Calculated properties

1. PdAuBi (No. 107): DFT-r2SCAN formation energy per atom -0.09 eV/atom
2. In7IrTaO8 (F-43m): DFT-r2SCAN formation energy per atom -1.66 eV/atom
3. Rb2NaAmCl6 (No. 12): r²SCAN+rVV10 formation energy per atom -2.33 eV/atom
4. Tl3Sc3NpSe8 (R-3m): r²SCAN+rVV10 Tl 6s PDOS per atom integrated over occupied states 1.9, DOS-weighted average of E − E_VBM over occupied Tl 6s states -4.89 eV, Tl 6p PDOS per atom integrated over occupied states 0.9, Sc 3d PDOS per atom integrated over occupied states 1.6, Np 6d PDOS per atom integrated over occupied states 2.3, Np 5f PDOS per atom integrated over occupied states 3.9
5. Ba2GaBiO (No. 11): r²SCAN+rVV10 stiffness coefficient c44 32.5 GPa, stiffness coefficient c55 13.5 GPa, stiffness coefficient c66 22.2 GPa, stiffness coefficient c15 3.6 GPa, stiffness coefficient c25 0.2 GPa, stiffness coefficient c35 5.1 GPa
6. Ti4CN (No. 10): DFT-r2SCAN D(EF) 0.71 per eV per atom
7. Mg2Ag2Au3 (C2/m): DFT-r2SCAN formation energy per atom -0.33 eV/atom
8. sodium hexabromoplatinate(IV) (Na2PtBr6) (No. 14): r²SCAN+rVV10 average volume per atom 26.6 Å³ per atom
9. Sc3Cu3Zn8 (Immm): DFT-r2SCAN mean Bader effective charge QB of Sc 1.55 e, mean Bader effective charge QB of Cu -0.36 e, mean Bader effective charge QB of Zn -0.45 e
10. Li3Sc2HfS6 (No. 12): DFT-r2SCAN intraband plasma frequency 2.62 eV, rms electron group velocity at EF 3.91 ×10⁵ m/s, ρ0 × λ 30.0 ×10⁻¹⁶ Ω m², smallest principal plasma frequency 1.74 eV, maximum plasma frequency 2.99 eV, ρλ along the most favorable axis 24.0 ×10⁻¹⁶ Ω m²
11. calcium silicon nitride (CaSiN2) (No. 33): DFT-r2SCAN average Bader volume per Ca atom 12.4 Å^3, average Bader volume per Si atom 3.3 Å^3, average Bader volume per N atom 16.9 Å^3
12. Ag2AuGeSe4 (No. 82): r²SCAN+rVV10 D(EF) 0.76 per eV per atom